Simulation summary

bare W(110) slab, reaction pyrrole → C4H4N* + H* (by C-H scission), A = 1.13 nm², P = 10 Pa / transition-state theory on optB88-vdW//r2SCAN+rVV10 (remark: r2SCAN+rVV10 missed its lab check on sticking probabilities; assumes that the H is carried off) / log10 of the net rate per site in s⁻¹, ignoring competing reactions (150 °C) 4.0 / log10 of the net rate per site in s⁻¹, ignoring competing reactions (250 °C) 4.4 / log10 of the net rate per site in s⁻¹, ignoring competing reactions (350 °C) 4.4 / log10 of the net rate per site in s⁻¹, ignoring competing reactions (450 °C) 4.4
NH₂/NH-terminated amorphous Si₃N₄ (4.3 NH₂/nm², 4.3 NH/nm²), reaction [C2H3O2]* + HfCp2Cl2 → Cl* + [C2H3O2]Hf(C5H5)2Cl (HfCp2Cl2 = dichlorobis(cyclopentadienyl)hafnium) at a full inhibitor layer of acetic acid (bound by AcOH + NH2* → C2H3O2* + NH3; 4.3 per nm²), less one molecule per cell,, A = 1.16 nm², P = 10 Pa / transition-state theory on HSE06-D3(BJ)//r2SCAN+rVV10 (remark: not checked against measurements; its edge-sharing tetrahedra may be unusually reactive; one patch of a glass that a learned potential made; the slab has a lower form; with estimated vibrations) / log10 of the net rate per site in s⁻¹, ignoring competing reactions (150 °C) -21.2 / log10 of the net rate per site in s⁻¹, ignoring competing reactions (250 °C) -17.6 / log10 of the net rate per site in s⁻¹, ignoring competing reactions (350 °C) -15.2
methylated amorphous SiO₂ as a model for SiOCH, with 2.8 Si–CH₃ nm⁻² and 1.4 OH nm⁻², reaction O-H* + Ta(NMe2)5 → O-Ta(NMe2)4* + HNMe2 (Ta(NMe2)5 = pentakis(dimethylamido)tantalum) at a full inhibitor layer of acetic acid (bound by AcOH + OH* → C2H3O2* + H2O; 0.7 per nm²), A = 1.45 nm², P = 10 Pa / transition-state theory on HSE06-D3(BJ)//r2SCAN+rVV10 (remark: not checked against measurements; one patch of a glass that a learned potential made; the slab may have a lower form; with estimated vibrations) / log10 of the net rate per site in s⁻¹, ignoring competing reactions (150 °C) -4.4 / log10 of the net rate per site in s⁻¹, ignoring competing reactions (250 °C) -4.0 / log10 of the net rate per site in s⁻¹, ignoring competing reactions (350 °C) -3.6
bare TiN(100), reaction HfI4 → HfI3* + I*, 1.16 nm² cell, gas at 10 Pa / transition-state theory on r2SCAN+rVV10 (remark: this method missed its lab check on sticking probabilities; the product can fall back, so it assumes a further step that takes 1 s) / log10 of the net rate per site in s⁻¹, ignoring competing reactions (150 °C) -11.1 / log10 of the net rate per site in s⁻¹, ignoring competing reactions (250 °C) -8.9 / log10 of the net rate per site in s⁻¹, ignoring competing reactions (350 °C) -7.3 / log10 of the net rate per site in s⁻¹, ignoring competing reactions (450 °C) -6.2
Si(100)-(2×1), with one H on each dimer atom, reaction Mo(NMe2)4 → Mo(NMe2)3* + NMe2* (opening one of the surface's Si-Si bonds; Mo(NMe2)4 = tetrakis(dimethylamido)molybdenum), 1.18 nm² cell, gas at 10 Pa / transition-state theory on HSE06-D3(BJ)//r2SCAN+rVV10 (remark: r2SCAN+rVV10 missed its lab check on sticking probabilities; a higher saddle may lie on the way; a structure isn't fully relaxed; an electron probably moves on adsorption; an unconfirmed saddle; crowded by its periodic images; the product can fall back, so it assumes a further step that takes 1 s; with estimated vibrations) / log10 of the net rate per site in s⁻¹, ignoring competing reactions (150 °C) -6.7 / log10 of the net rate per site in s⁻¹, ignoring competing reactions (250 °C) -8.1 / log10 of the net rate per site in s⁻¹, ignoring competing reactions (350 °C) -9.0 / log10 of the net rate per site in s⁻¹, ignoring competing reactions (450 °C) -9.7
amorphous HfO₂ with 6.7 OH per 100 Å² of surface, reaction HfCl4 → HfCl3* + Cl* at a full inhibitor layer of butylphosphonic acid (bound by BuPO3H2 + OH* → PC4H10O3* + H2O; 3.3 per nm²), less one molecule per cell,, A = 1.19 nm², P = 10 Pa / transition-state theory on ωB97M-V//r2SCAN+rVV10 (remark: not checked against measurements; an unconfirmed saddle; one patch of a glass that a learned potential made; the product can fall back, so it assumes a further step that takes 1 s; with estimated vibrations) / log10 of the net rate per site in s⁻¹, ignoring competing reactions (150 °C) -1.5 / log10 of the net rate per site in s⁻¹, ignoring competing reactions (250 °C) -1.1 / log10 of the net rate per site in s⁻¹, ignoring competing reactions (350 °C) -0.7
amorphous TiO₂ with 4.1 OH per 100 Å² of surface, reaction [C5H6N]* + Ru(tmm)(CO)3 → [C5H6N]Ru(tmm)(CO)2* + CO (Ru(tmm)(CO)3 = tricarbonyl(trimethylenemethane)ruthenium) at a full inhibitor layer of pyridine (bound by pyridine + H* → C5H6N*; 1.4 per nm²), less one molecule per cell,, A = 1.46 nm², P = 10 Pa / transition-state theory on optB88-vdW//r2SCAN+rVV10 (remark: not checked against measurements; a product has no bond to the surface, and might desorb; an unconfirmed saddle; one patch of a glass that a learned potential made; with estimated vibrations) / log10 of the net rate per site in s⁻¹, ignoring competing reactions (150 °C) -15.8 / log10 of the net rate per site in s⁻¹, ignoring competing reactions (250 °C) -13.0 / log10 of the net rate per site in s⁻¹, ignoring competing reactions (350 °C) -11.1
bare Ru(0001), reaction SiH3(NiPr2) → SiH2(NiPr2)* + H* (SiH3(NiPr2) = (diisopropylamino)silane) at a full inhibitor layer of (dimethylamino)trimethylsilane (bound by SiMe3(NMe2) → SiC5H14N* + ½ H2; 1.9 per nm²), 1.57 nm² cell, gas at 10 Pa / transition-state theory on optB88-vdW//r2SCAN+rVV10 (remark: not checked against measurements; other bonds change too; the inhibitors move aside, over an unknown barrier; with estimated vibrations) / log10 of the net rate per site in s⁻¹, ignoring competing reactions (150 °C) 4.3 / log10 of the net rate per site in s⁻¹, ignoring competing reactions (250 °C) 4.3 / log10 of the net rate per site in s⁻¹, ignoring competing reactions (350 °C) 4.3